DFT results

## HfSiC2 (space group P-4m2), -0.75% biaxial strain in the (001) plane
PBEsol results
volume: 13 Å³/atom